First-principles data

Formula  Space group  System  Method  Remark  Result
CoNiAs2  P-3m1, No. 164  -  r2SCAN  -  compression modulus 152 GPa
MgSb4O8  P-1, No. 2  -  r2SCAN  -  shear elastic modulus 36 GPa; Young's modulus 93 GPa
Sc5Ge3N  P63/mcm, No. 193  V_N^0, N-rich  r2SCAN  -  ΔE_f 3.05 eV
Y2IrGa8  P4/mmm  (113) surface  r2SCAN  -  electron work function 4.21 eV
ZnInAsSe  Pmn21, No. 31  -  r2SCAN  -  calculated density 5.41 g/cm^3; formation energy with respect to competing phases 32 meV per atom; cohesive energy of the solid 2.90 eV/atom
LaGaOSe2  Pca21  -  DD-r2SCANH with spin-orbit coupling  -  calculated E_g 2.84 eV
Ti3MoC3  Cmcm, No. 63  -  the RPA on formation and cohesion (on r2SCAN's orbitals)  from hcp Ti  formation energy in the random phase approximation -0.71 eV/atom
Cu3ZnNi4V16O48  C2, No. 5  -  HSE06  the magnetic order is undecided  net magnetic moment μ 0.15 μ_B/atom
(001)-oriented LiCoN surface  Pmma, No. 51  -  RPBE  -  RPBE ΔE_ads(*H) -0.48 eV
Cd3Te2S  Fdd2, No. 43  -  G0W0@r2SCAN (with r2SCAN's spin-orbit coupling added)  -  minimum vertical band gap from one-shot GW with spin-orbit coupling 1.56 eV; calculated ΔE_g (direct minus fundamental, SOC-corrected G0W0) 0.00 eV
NbMn  Pm-3m  -  r2SCAN  -  calculated density 8.64 g/cm^3; formation energy with respect to competing phases 62 meV per atom; cohesive energy of the solid 4.81 eV/atom; DOS at the Fermi level 0.30 per eV per atom
Sr19Al9N9  C2/m, No. 12  -  r2SCAN+rVV10  -  E_form -0.55 eV/atom
Hf2Zr3Ti  P-6m2, No. 187  -  r2SCAN  -  net magnetic moment μ 0.00 μ_B/atom
RbBaAg2Te4  Cmcm, No. 63  non-spin-polarized  r2SCAN  -  E_form -0.86 eV/atom
PbHfO3  Amm2  (031) surface  r2SCAN+rVV10  -  γ_surf 1.39 J/m2
Cd8Zn3PdTe12  P1, No. 1  -  r2SCAN+rVV10  -  mean atomic volume 32.2 Å3/atom
Co2MnGe  Fm-3m, No. 225  V_Co^0, Co-rich  r2SCAN  -  ΔE_f 1.17 eV
Sr2Cu(BO3)2  P21/c  (001) surface  r2SCAN+U  -  γ_surf 0.79 J/m2
monoclinic lanthanum tantalate  P21/c, No. 14  -  HSE06  -  HSE06 conduction-band complexity factor 3.2; HSE06 conduction-band effective mass in the light-mass direction 0.55 m_e; maximum eigenvalue of the electron effective mass tensor at the HSE06 level 3.86 m_e; smallest HSE06-calculated vertical energy difference between the electron band and the next band near the CB edge 0.00 eV; assured electron complexity factor (HSE06) 1.5; assured electron density-of-states effective mass (HSE06) 1.65 m_e
SrBe3O4  P-62c, No. 190  -  r2SCAN  -  compression modulus 148 GPa
Zn2GaO2N  Cmc21, No. 36  -  HSE06+D3  -  mean atomic volume 11.5 Å3/atom
CdSnAsP  I212121  -  r2SCAN with spin-orbit coupling  -  r²SCAN band gap including spin–orbit coupling 0.38 eV
SrGaAlS4  Fddd, No. 70  -  r2SCAN  -  calculated density 3.14 g/cm^3; formation energy with respect to competing phases 2 meV per atom; cohesive energy of the solid 4.40 eV/atom
(10-17)-oriented Pt5Cu3 surface  R-3m, No. 166  -  r2SCAN  -  γ_surf 1.94 J/m2
α-Ti  P63/mmc  no spin  r2SCAN  -  E_form 0.02 eV/atom
(0001)-oriented YB surface  R-3m, No. 166  -  r2SCAN  -  γ_surf 0.90 J/m2
SrTi2Bi2O  P4/mmm, No. 123  -  r2SCAN+rVV10  -  E_form -1.39 eV/atom
(20-1)-oriented In5Sn2Bi5 surface  C2/m, No. 12  -  r2SCAN+rVV10  -  γ_surf 0.39 J/m2
Ra3Ir2O9  R-3c, No. 167  -  r2SCAN  -  net magnetic moment μ 0.00 μ_B/atom
SrNi2Ge  P63/mmc, No. 194  -  r2SCAN+rVV10  -  shear elastic modulus 38 GPa; Young's modulus 98 GPa
Zn2SnSiN4  Pmn21, No. 31  Al_Sn  the study of a defect (r2SCAN, against HSE06's band edges)  -  E_form (mid-gap Fermi level, growth conditions favoring the defect) 0.84 eV
NpPt2Zn4  P42/mnm, No. 136  -  r2SCAN  the magnetic order is undecided  highest magnetic moment on any atom 3.72 μB; J_s 0.40 T; magnitude of the spin polarization at the Fermi level 13 %; energy change from FM to the most stable non-FM ordering 2 meV per magnetic atom